hybrid DFT (HSE06) gives Sr₅Se₃STe (Cm) (remark: doubtful: it includes the strain energy of another functional's geometry) a ΔH_mix relative to Sr₅Se₄Te (I4/m) and Sr₅S₄Te (I4/m) of 3.189 meV/atom.